Simulation summary

According to r2SCAN+rVV10, the ligand transfer F* + HBr → Br* + HF, which hands Br to a top Ga atom (originally bonded to 5 F) on GaF3(01-12) at its fivefold site (2.01 nm² cell) (remark: this method missed its lab check on barriers; a higher saddle may lie on the way; a lower path may exist; the saddle covers only a later part of the step; the saddle covers only part of the step) has an E$_a$,rev (from the adsorbed products) of 1.29 eV. According to PBEsol on r2SCAN geometries, the recoil ejection of Ru from the surface of bare Ru(10-10) surface (kick along the outward normal to the Ru atom, which has 10 Ru-Ru bonds to the surface and lies 0.68 Å below the highest atom, 0.92 nm² cell at 0 K) (remark: the same calculation in r2SCAN missed its lab check on differences between elements' cohesive energies) has a ΔE for removal of neutral Ru to infinity (all atoms frozen) of 9.93 eV. At the HSE level, a Nb-for-Al substitution (Nb$_{Al}$) in α-aluminum(III) oxide (charge -1, spin 3/2, about C3 symmetry, nucleus: Nb with 6 O at 2.11 to 2.16 Å, part of the defect and with the most spin) (remark: transition-metal guests' couplings missed their lab check; much of the isotropic part may be the PAW potential's error; the PAW potential put a test molecule's isotropic part far off; the orbital term is left out, and may be large) shows a ⁹³Nb HFC principal value (smallest in magnitude) of -252 MHz, a ⁹³Nb HFC principal value (middle in magnitude) of -255 MHz, a ⁹³Nb principal hyperfine coupling constant of largest magnitude of -255 MHz and a core-polarization contribution to the ⁹³Nb isotropic hyperfine coupling constant of -38.9 MHz. At the transition-state theory on r2SCAN+rVV10 level, the reaction Si-O + CH3OH → Si-OCH3 + H-O of one molecule with one Si-O bond in amorphous Si2N2O (at one 1.63 Å bond picked for a low transition state, with the attacked Si bonded to 3 O and 1 N, and the leaving O to 2 Si at an angle of 122° to the bond) (remark: not checked against measurements; a learned potential made the glass; may be several orders of magnitude too high; the attacked bond doesn't fully break; no tunnelling or back reaction) shows a log10 of the reaction rate constant k in s⁻¹ at 25 °C, starting from the molecular precursor state beside the bond of 5.4 and a log10 per-bond rate (s⁻¹, equilibrated with 1 bar of gas, 25 °C) of 5.2. According to HSE06-D3(BJ)//r2SCAN+rVV10, the reaction Zn(OH)* + Cl* + H2O(g) → Zn(OH)2* + HCl(g) at a top Zn atom (originally bonded to 4 Cl) on δ-ZnCl2(100) (1.82 nm² cell) (remark: not checked against measurements; a state may be metastable) has a reaction energy of ligand uptake of 0.55 eV. At the LAK on r2SCAN geometries level, an O atom (bonded to 5 In; 3.56 Å from the defect) at an O vacancy (charge 0; the missing O was bonded to 3 In and 1 Ga; nearest metals Ga at 1.6 Å, In at 2.1 Å, In at 2.3 Å, In at 2.6 Å and In at 3.2 Å) in amorphous In-Ga oxide (In:Ga = 1:1) (remark: such values missed their lab check; a learned potential made the glass) shows a ¹⁷O quadrupole coupling C_Q (eQV_zz/h) of 1.78 MHz. According to r2SCAN+rVV10, a single phosphorus adatom on a bare NiAl(110) surface (remark: this method missed its lab check on barriers) has a surface migration energy by the hopping mechanism, easiest direction of 0.733 eV. According to transition-state theory on ωB97M-V//r2SCAN+rVV10, the ligand transfer F* + CH3OH → OCH3* + HF, which hands OCH3 to a top Ga atom (originally bonded to 3 F and 2 O) on fluorinated β-Ga$_2$O$_3$(010) with 11.6 F/nm² (1.37 nm² cell) (remark: r2SCAN+rVV10 missed its lab check on barriers; the products lie above the transition state; the surface is metastable, as it has a lower form) has a log10 of the rate constant (s⁻¹) from the adsorbed state at 150 °C of 0.0, a log10 of the rate constant (s⁻¹) from the adsorbed state at 250 °C of 2.6 and a log10 of the rate constant (s⁻¹) from the adsorbed state at 350 °C of 4.3. At the B3LYP-D4/C-PCM level, the transition state in the aqueous oxidation of the Si-H bond of Si(SiH3)3-H (a cluster model of silicon) by H2O2 with HF (3 further explicit waters, etchant at 1 mol/L, its parts already together, one-step oxidation; at this point: Si-O forms, H-O forms, Si-H breaks, O-O breaks and 4 H transfers) shows a magnitude of the imaginary wavenumber of 555 cm-1, an incipient Si–O bond length of 1.899 Å and an angle between the incoming and leaving groups at the reaction center of 62 degrees. According to PBEsol ΔSCF on r2SCAN+rVV10 geometries, a Sb atom (in C4H10O2Sb; bonded to 2 O, and to N of the surface) of the adsorbed product of the step N-H* + Sb(OEt)3 → N-Sb(OEt)2* + EtOH on Si$_3$N$_4$(0001) (β phase, NH$_2$: 6.0 nm⁻², NH: 6.0 nm⁻²) (coverage 0.67 per nm²) (remark: not checked against measurements; the product may have lower forms; less sure, as electrons probably drifted into a level that the hole pulls down) has a core-level Sb 3d5/2 binding-energy shift (relative to Sb bonded to 3 O in gaseous Sb(OEt)3) of -1.84 eV. According to RPBE//r2SCAN+rVV10, the reaction Al* + 3 F* + 3 Hdmae(g) → Al vacancy + Al(dmae)3(g) + 3 HF(g) (dmae = 2-dimethylaminoethoxide) at a top Al atom (originally bonded to 6 F) on alpha-AlF$_3$ (01-12), 6-fold coordinated site (1.92 nm² cell) (remark: r2SCAN+rVV10 missed its lab check on which materials etch) has an energy change of the overall reaction per etched atom of 4.27 eV. According to r2SCAN-D4/SMD//B3LYP-D4 with no outer waters, the aqueous conversion of [Sn(C3H2O4)(OH)]⁻ (distorted trigonal pyramidal, singlet, ligand bound by 2 carboxyl O) to [Sn(C3H3O4)(OH)2]⁻ (trigonal pyramidal, singlet, ligand bound by 1 carboxyl O, protonated at carboxyl O) (balanced by liquid water; ligand, in any protonation state: malonate) (remark: not checked against measurements) has a standard Gibbs free energy change at 25 °C of 24.4 kJ mol⁻¹.